cyclo[CH(SiI)CHCHCHCH] adsorbed on Mo/Si-terminated tetragonal MoSi2(110) by RPBE//rev-vdW-DF2 (remark: the same calculation in rev-vdW-DF2 missed its lab check; some starts fell apart, so it may be short-lived) -> E_f (vs. HI(g), SiH4(g), CH4(g), H2(g)) 5.30 eV
θ-Al2O3 (space group C2/m), Y migration by the vacancy mechanism, path: the lowest for long-range travel along one line, on Al's site, paired with a vacancy of Al, charge -3 by HSE06 (remark: a rival form or path lies close; not checked against measurements) -> migration volume ΔV_m = ∂E_m/∂P 2.5 Å3, strain derivative of the migration barrier for biaxial strain in the (001) plane (tensile positive) -39 meV/%, strain derivative of the migration barrier for uniaxial stress along [100] (tensile strain positive) 246 meV/%
CdTe (F-43m) at a substitutional Na doping level of 2.3×10²⁰ cm⁻³ (Cd-site dopant fraction x = 1.56%), without spin-orbit coupling, r2SCAN+rVV10 cell size and shape kept as before doping, periodically spaced neutral dopants by LAK on r2SCAN geometries (remark: not checked against measurements) -> Fermi energy below the valence band edge for jellium doping of the pure host to the same hole density 0.080 eV
Pt (space group Fm-3m), W replacing Pt at the peak of the γ-surface path for a 1/6[11-2] displacement on (111) by RPBE on r2SCAN geometries (remark: not checked against measurements; the reference site may not be converged) -> E_seg at the site nearest the fault plane, negative for binding -0.027 eV, segregation energy at the lowest-energy site near the fault (negative = bound) -0.040 eV
amorphous oxide with a metal composition of In:Ga:Zn = 4:2:3, In atom (bonded to 6 O; 3.73 Å from the defect) at an O vacancy holding one H (charge -1; as H on metal; the missing O was bonded to 3 In and 1 Zn; nearest metals In at 2.0 Å, In at 2.0 Å, Zn at 2.3 Å, In at 2.7 Å and Zn at 3.2 Å) by HSE06 on r2SCAN geometries (remark: such values missed their lab check, which had only other elements; a learned potential made the glass; it may ionize in a larger cell; metals trap two of the electrons, and in HSE06 such forms are almost never as stable as charge +1) -> ¹¹⁵In NMR quadrupolar coupling parameter C_Q -217 MHz
precursor complex in the gas-phase ligand metathesis of WH2(O)F2 with AlH3 giving WH3(O)F and AlH2F, singlet state by PW6B95-D3(BJ)//ωB97X-D3(BJ) (remark: not checked against measurements) -> H_rel (298 K, separated reactants as zero) -156.0 kJ mol⁻¹
wurtzite GaN (space group P63mc), Ta at an interstitial site, spin-polarized, total moment 0 μB at charge state +5 and 1 μB at charge state +4 by r²SCAN (remark: the same atoms are lower as another defect; an unsure charge correction; such values missed their lab check) -> emission FWHM at 0 K for electron capture in charge state +5 0.40 eV
gas-phase reaction [IrCl(CO)2]2 → 2 IrCl(CO)2 by a collision-limit estimate on ωB97M-V//PBE0-D3(BJ) (remark: not checked against measurements) -> log10 of the upper-bound first-order rate constant (s⁻¹) in the high-pressure limit at 200 °C -7.5, log10 of the upper-bound first-order rate constant (s⁻¹) in the high-pressure limit at 300 °C -2.8, log10 of the upper-bound first-order rate constant (s⁻¹) in the high-pressure limit at 400 °C 0.5
amorphous HfO2 with a surface OH concentration of 6.7 per nm², reaction O-H* + Ta(NMe2)5 → O-Ta(NMe2)4* + HNMe2 (first ligand exchange), 1.19 nm² simulation cell by rev-vdW-DF2//r2SCAN+rVV10 (remark: r2SCAN+rVV10 missed its lab check on barriers; a barrierless path may exist; one patch of a glass that a learned potential made; the path ends above the lowest product, and the step's own rise may be far lower) -> overall barrier height, largest energy difference between any state and a later, higher one, counting desorption 0.27 eV
clean AlN(10-10) surface, ordered monolayer of the sulfonic acid C12H26O3S (R-SO3H → RSO3* + H*, R = dodecyl, H* on a surface anion), molecules packed at 4.32 per nm², 2 to a cell by rev-vdW-DF2 (remark: this kind of calculation missed its lab check; such changes were mostly too negative) -> WF shift vs. uncoated substrate (flat-band vacuum-level step) -0.61 eV
substitutional nitrogen (N_O) with additional fluorine near the a-SiO2/a-InGaZnO4 heterointerface, 6.5 Å into the a-InGaZnO4 from interface 1 by HSE06 (remark: one site in one model) -> total spin moment in charge state +3 1 μ_B, largest Hirshfeld atomic magnetic moment, on N, in charge state +3 0.55 μ_B
adsorbate-free Si(100) with tilted dimers in a p(2×2) arrangement, band of the umbrella of CH3 bonded to N (mixed with the antisymmetric deformation of CH3 bonded to N; 6 modes per cell) at the reacting site after the step HfCp(NMe2)3 → Hf(C5H5)(NMe2)2* + NMe2*, slab model with a cell area of 1.2 nm² by rev-vdW-DF2 (remark: not checked against measurements; the product may have lower forms) -> out-of-plane IR intensity per cell 4.0 km/mol
zinc blende SiC, defect pair of an Al-on-Si substitution and a B-on-C substitution, ground-state configuration in each charge state by DD-r2SCAN (remark: the pair may not be bound; not checked against measurements) -> (-1/-2) level relative to the valence band maximum 2.24 eV, rate of change with pressure of E_T − E_V for the (-1/-2) level 5 meV/GPa, pressure coefficient of the depth of the (-1/-2) charge transition level below the conduction band edge -7 meV/GPa
rutile SnO2, Y-on-Sn substitution, spin-polarized, total moment 1 μB at charge state 0 and 0 μB at charge state -1 by DD-r2SCAN + one-dimensional multiphonon theory with HSE06 coupling (remark: other routes probably dominate; such values missed their lab check badly, and real capture can be far faster) -> σ_n(T = 300 K) for direct multiphonon capture of an electron at a defect of charge 0 6.6e-24 cm²
amorphous InGaZn4O7 capped with amorphous Al2O3, O atom (bonded to 1 S at 1.59 Å and 2 Al at 1.83 to 2.13 Å; bonded to the added S; 1.7 Å into the amorphous Al2O3 from the interface) at an O vacancy with added S (charge +6; 0.9 Å into the amorphous Al2O3 from the interface) in a stack by HSE06 ΔSCF (remark: atoms' shifts narrowly missed their lab check; one small model of the interface; includes a wider rearrangement of the stack; an unsure alignment; atoms move off their sites; the passivant doesn't stay bonded at the defect) -> O 1s CLS vs. mean BE inside defect-free a-Al2O3 3.12 eV
Nb (space group Im-3m), F_i diffusion by r2SCAN+rVV10 + harmonic transition-state theory on rescaled r2SCAN geometries and vibrations (remark: not checked against measurements) -> log10 diffusivity (m²/s, T = 100 °C) -15.3, log10 diffusivity (m²/s, T = 400 °C) -11.7, log10 diffusivity (m²/s, T = 800 °C) -10.0, effective activation energy of diffusivity, −k_B d(ln D)/d(1/T), at 400 °C 0.60 eV, log₁₀ of the diffusivity prefactor in m²/s at 400 °C -7.2